DFT results

formula; case; functional; remark; Arrhenius parameter Ea for the rate constant from the adsorbed state at 250 °C [eV]; log10 k_fwd (k_fwd in s⁻¹, adsorbed reactant) at 250 °C; lg(k_rev/s⁻¹), T = 250 °C; log10 of the reactive sticking probability at 250 °C
bare a-HfO2; "reaction Ru(tmm)(CO)3 → Ru(tmm)(CO)2* + CO (Ru(tmm)(CO)3 = tricarbonyl(trimethylenemethane)ruthenium) at a full inhibitor layer of aniline (bound by aniline → C6H6N* + H*; 1.7 per nm²), 1.19 nm² cell, gas at 10 Pa"; transition-state theory on rev-vdW-DF2//r2SCAN+rVV10; "not checked against measurements; an unconfirmed saddle; one patch of a glass that a learned potential made; with estimated vibrations"; 1.96; -6.2; 7.1; -18.7